| Crystal | Symmetry | Case | Method | Remark | Result |
|---|---|---|---|---|---|
| CaLa₃Bi₄ | No. 221 | Sr_{La}, 1 in every 12 substituted | DFT-r2SCAN | - | length of lattice vector a 6.641 Å; ⟨d⟩ from the doped site to its 6 NNs 3.377 Å; volume change per atom 0.615 % |
| IrPTe | No. 14 | - | optPBE-vdW | - | average electron effective mass 0.85 m_e |
| GaSeS | No. 1 | - | DFT-PBEsol | - | length of lattice vector a 3.758 Å; b-axis lattice constant 5.716 Å; c-axis length 6.808 Å |
| Pd₄InGa₅ | No. 8 | - | SevenNet-l3i5 (machine-learned potential) | - | bulk modulus 98 GPa |
| PoBiBr | P3m1 | sheet, 2 layers | r2SCAN+D3(BJ) | - | average electron effective mass 0.18 m_e |
| TiRuP | P-62m | (10-10) surface, 21.5 Å film | r2SCAN+SOC | doubtful: it includes the strain energy of another functional's geometry | E_surf 2.49 J m-2 |
| BaCrO4 | Cmcm | (100) surface, 7.7 Å film | DFT-HSE06 | - | E_surf 0.20 J m-2 |
| Mg2GeO4 | Fd-3m | Ag substituting for Mg, 1 in 16 | TM | - | total magnetization of the cell 0.999 μB; highest spin moment of any atom 0.415 μB |